Calculated properties

compound; space group; case; functional; remark; result
BaPdS₆; P1̄, No. 2; -; HSE06; -; computed band gap 1.88 eV
Mg₂MnGaN₄; Pmn2₁, No. 31; -; PET-OMat-S (machine-learned potential); -; "Hill shear modulus 54.73 GPa; Young's modulus E in the Hill approximation 144.4 GPa; Poisson's ratio (Hill) 0.320; polycrystalline longitudinal sound velocity 7.219 km/s; transverse wave speed c_T in a polycrystalline solid 3.716 km/s; θ_D from elastic constants 541.0 K"
HfI₃; P3̄1m, No. 162; neutral native I interstitial (Iᵢ), I-rich environment, 24 atoms per supercell; SCAN; doubtful: it includes the strain energy of another functional's geometry; ΔE_f 0.90 eV
CaTiGeO₅; C2/c, No. 15; substitutional Bi on the Ge site (Bi(Ge)), 1 out of 4; SOGGA; -; "computed largest gap near E_F 1.310 eV; computed HOMO-LUMO energy gap ΔE_HL 0.070 eV"
SrPdTe; P6̄m2, No. 187; -; MVS; -; computed band gap 0.17 eV
TiRu5Si4; P4/mmm; (110) surface, 6.2 Å film; HSE06; -; computed band gap 0.00 eV
NaAlPo₂; I4/mcm, No. 140; -; r²SCAN; doubtful; reciprocal of the direction-averaged inverse hole effective mass 0.616 m_0
Sc₄PdGa₃; Pmm2, No. 25; neutral missing Ga atom (v(Ga)) (site 1 of 3), 32-atom supercell; r²SCAN; -; "mean radial shift ⟨Δr⟩ of the defect's first neighbours (negative if inward) -0.048 Å; greatest distance moved by any host atom 0.124 Å"
Ta₃B₄; Immm, No. 71; substitutional Bi on the Ta site (Bi(Ta)) (7-fold site), 1 out of 15; r2SCAN+D3(BJ)+SOC; doubtful: it includes the strain energy of another functional's geometry; ΔE_sub 8.26 eV
CsRbCd₂Sb₂; P3̄m1, No. 164; substitutional Ge on the Sb site (Ge(Sb)), 1 out of 8; r2SCAN+D3(BJ); doubtful: it includes the strain energy of another functional's geometry; ΔE_sub 1.56 eV
NbPt5Pd2; I4/mmm; neutral Nb-on-Pd antisite, 32-atom cell; HSE06; -; D(E) averaged from about 0.4 eV below to about 0.4 eV above E_F 0.540 states/eV per atom
VMnCoSi; F-43m; -; PET-OMat-S (machine-learned potential); -; incompressibility 217 GPa
L12-ordered CoPt₃; -; substitutional Zr on the Pt site (Zr(Pt)), 1 out of 24; r²SCAN; -; "D(E) averaged from about 0.4 eV below to about 0.4 eV above E_F 0.769 states/eV per atom; spin polarization P close to the Fermi level -28.10 %; net spin magnetic moment per cell 22.77 μB; max. atomic spin moment m_s 2.275 μB"
TaPtZn₂; P4mm, No. 99; -; PET-OMat-S (machine-learned potential); without LO-TO splitting; ω_max(Γ) 196 1/cm
AgRhF₄; Cmmm, No. 65; substitutional Pd on the Rh site (Pd(Rh)), 25% Pd substitution; LDA; doubtful: the moment doesn't fit the electron count, so bands are partly filled on this k-mesh; "net spin magnetic moment per cell 0.836 μB; max. atomic spin moment m_s 0.554 μB"
Ir₃Ni; Pmmm, No. 47; neutral missing Ni atom (v(Ni)), 32-atom supercell; HSEsol; -; D(E) averaged from about 0.4 eV below to about 0.4 eV above E_F 0.800 states/eV per atom
Ca₂AuGe₂; C2/m, No. 12; (010) facet, thickness t = 6.6 Å; r²SCAN; -; "avg. NN distance r_NN 2.712 Å; geometric slab thickness excluding atomic radii 4.736 Å; shortest interatomic distance 2.393 Å"
CaRh₂Ge₂; I4/mmm, No. 139; -; HSE06; -; D(E) averaged from about 0.4 eV below to about 0.4 eV above E_F 0.251 states/eV per atom
KAgCdS₂; P2/c, No. 13; neutral native Cd interstitial (Cdᵢ), 30-atom supercell, referenced to the pure elements; PET-OMat-S (machine-learned potential); -; ΔE_f 1.44 eV
TiCr₂Te₂S₄; Cm, No. 8; -; HSE06; -; net spin moment 0.56 μB per atom
CaCu₂O₃; Pmmn, No. 59; substitutional Rh on the Cu site (Rh(Cu)), 25% Rh substitution; rev-vdW-DF2; -; D(E) averaged from about 0.4 eV below to about 0.4 eV above E_F 0.428 states/eV per atom
BaSr₄Ca; P4/mmm, No. 123; (110) facet, thickness t = 10.0 Å; PBEsol; doubtful: the cells may differ in a second way, such as a distortion that only some of them made, so their differences needn't come from the stated change; work function φ 2.56 eV
Zr₆AuAg; I4/mmm, No. 139; (100) facet, thickness t = 9.0 Å; HSE06; -; computed band gap 0.00 eV
Co₅Ag₃; P2/m, No. 10; -; PBEsol; -; "D(E) averaged from about 0.4 eV below to about 0.4 eV above E_F 1.110 states/eV per atom; spin polarization P close to the Fermi level -71.17 %; max. atomic spin moment m_s 1.761 μB"